Simulation summary

compound	symmetry	method	result
barium zinc germanide (Ba₂Zn₅Ge)	Cmcm, #63	r²SCAN	main component Vzz of the EFG tensor at Ge -5.49 ×10²¹ V/m²; electric field gradient asymmetry η at the germanium nucleus 0.26; modulus of the germanium nuclear quadrupole coupling e²Qq/h 26.0 MHz; highest-frequency Ge NQR line 4.32 MHz
CdCl2-type I₂Ni	R3̄m, #166	r2SCAN+U+rVV10	main component Vzz of the EFG tensor at Ni 0.49 ×10²¹ V/m²; electric field gradient asymmetry η at the nickel nucleus 0.00; modulus of the nickel nuclear quadrupole coupling e²Qq/h 1.94 MHz; highest-frequency Ni NQR line 0.969 MHz; main component Vzz of the EFG tensor at I -7.87 ×10²¹ V/m²; electric field gradient asymmetry η at the iodine nucleus 0.00
O₈P₂PaRb	P3̄, #147	r²SCAN	main component Vzz of the EFG tensor at P -5.81 ×10²¹ V/m²; electric field gradient asymmetry η at the phosphorus nucleus 0.00
potassium hafnium oxide (K₂Hf₂O₅)	Pnna, #52	r²SCAN	main component Vzz of the EFG tensor at K -4.60 ×10²¹ V/m²; electric field gradient asymmetry η at the potassium nucleus 0.03; modulus of the potassium nuclear quadrupole coupling e²Qq/h 6.70 MHz; highest-frequency K NQR line 3.35 MHz; main component Vzz of the EFG tensor at Hf -10.7 ×10²¹ V/m²; electric field gradient asymmetry η at the hafnium nucleus 0.34
BaGeTeO6	P-31c	r²SCAN	main component Vzz of the EFG tensor at Ba -15.2 ×10²¹ V/m²; electric field gradient asymmetry η at the barium nucleus 0.00; modulus of the barium nuclear quadrupole coupling e²Qq/h 86.8 MHz; highest-frequency Ba NQR line 43.4 MHz; main component Vzz of the EFG tensor at Ge 0.84 ×10²¹ V/m²; electric field gradient asymmetry η at the germanium nucleus 0.00
scandium molybdenum silicide (Sc₃Mo₂Si₃)	P6₃/mcm, #193	r²SCAN	main component Vzz of the EFG tensor at Sc -1.73 ×10²¹ V/m²; electric field gradient asymmetry η at the scandium nucleus 0.33; modulus of the scandium nuclear quadrupole coupling e²Qq/h 9.22 MHz; highest-frequency Sc NQR line 1.95 MHz; main component Vzz of the EFG tensor at Mo -7.47 ×10²¹ V/m²; electric field gradient asymmetry η at the molybdenum nucleus 0.00
SrPdZn₂Al intermetallic	Imm2, #44	r²SCAN	main component Vzz of the EFG tensor at Sr 3.32 ×10²¹ V/m²; electric field gradient asymmetry η at the strontium nucleus 0.46; modulus of the strontium nuclear quadrupole coupling e²Qq/h 24.5 MHz; highest-frequency Sr NQR line 4.01 MHz; main component Vzz of the EFG tensor at Pd -2.92 ×10²¹ V/m²; electric field gradient asymmetry η at the palladium nucleus 0.35
La2Mg2In3	Cmcm	r²SCAN	main component Vzz of the EFG tensor at Mg -0.68 ×10²¹ V/m²; electric field gradient asymmetry η at the magnesium nucleus 0.72; modulus of the magnesium nuclear quadrupole coupling e²Qq/h 3.25 MHz; highest-frequency Mg NQR line 0.900 MHz
Cs₂N₂Tb₆Te₇	C2/m, #12	r2SCAN+rVV10	main component Vzz of the EFG tensor at Cs 6.77 ×10²¹ V/m²; electric field gradient asymmetry η at the cesium nucleus 0.29; modulus of the cesium nuclear quadrupole coupling e²Qq/h 0.561 MHz; highest-frequency Cs NQR line 0.119 MHz; main component Vzz of the EFG tensor at N 1.66 ×10²¹ V/m²; electric field gradient asymmetry η at the nitrogen nucleus 0.86
Hf₃MnCo₈ intermetallic	R3m, #160	r²SCAN	main component Vzz of the EFG tensor at Mn -0.09 ×10²¹ V/m²; electric field gradient asymmetry η at the manganese nucleus 0.00; modulus of the manganese nuclear quadrupole coupling e²Qq/h 0.719 MHz; highest-frequency Mn NQR line 0.216 MHz
calcium palladium germanide (Ca₄Pd₃Ge)	Pmm2, #25	r²SCAN	main component Vzz of the EFG tensor at Ge 6.55 ×10²¹ V/m²; electric field gradient asymmetry η at the germanium nucleus 0.60; modulus of the germanium nuclear quadrupole coupling e²Qq/h 31.1 MHz; highest-frequency Ge NQR line 5.02 MHz
vanadium chromium aluminum carbide (VCrAlC)	P3̄m1, #164	r²SCAN	main component Vzz of the EFG tensor at V 0.93 ×10²¹ V/m²; electric field gradient asymmetry η at the vanadium nucleus 0.16; modulus of the vanadium nuclear quadrupole coupling e²Qq/h 1.17 MHz; highest-frequency V NQR line 0.250 MHz; main component Vzz of the EFG tensor at Cr -0.61 ×10²¹ V/m²; electric field gradient asymmetry η at the chromium nucleus 0.44
RbCaInCl6	P-31c	r2SCAN+rVV10	main component Vzz of the EFG tensor at Cl 10.4 ×10²¹ V/m²; electric field gradient asymmetry η at the chlorine nucleus 0.39; modulus of the chlorine nuclear quadrupole coupling e²Qq/h 20.5 MHz; highest-frequency Cl NQR line 10.5 MHz
ScHf4Zn5	P4/mmm	r²SCAN	main component Vzz of the EFG tensor at Sc -1.33 ×10²¹ V/m²; electric field gradient asymmetry η at the scandium nucleus 0.00; modulus of the scandium nuclear quadrupole coupling e²Qq/h 7.06 MHz; highest-frequency Sc NQR line 1.51 MHz
CuGd₃S₇Si	P6₃, #173	r²SCAN	main component Vzz of the EFG tensor at Gd -10.5 ×10²¹ V/m²; electric field gradient asymmetry η at the gadolinium nucleus 0.84; modulus of the gadolinium nuclear quadrupole coupling e²Qq/h 323 MHz; highest-frequency Gd NQR line 180 MHz; main component Vzz of the EFG tensor at Cu 8.76 ×10²¹ V/m²; electric field gradient asymmetry η at the copper nucleus 0.00
indium chromium selenide (InCr₃Se₃)	P6₃/m, #176	r²SCAN	main component Vzz of the EFG tensor at In 2.50 ×10²¹ V/m²; electric field gradient asymmetry η at the indium nucleus 0.07; modulus of the indium nuclear quadrupole coupling e²Qq/h 46.8 MHz; highest-frequency In NQR line 7.79 MHz; main component Vzz of the EFG tensor at Cr -2.59 ×10²¹ V/m²; electric field gradient asymmetry η at the chromium nucleus 0.80